Computed values

* Be solute at the Σ3 (111)[1-10] STGB in fcc Cu, most favorable segregation site, 1 solute per 0.66 nm²: r²SCAN shortest Be-Cu distance from the solute 2.49 Å, Voronoi volume of the Be solute 11.0 Å³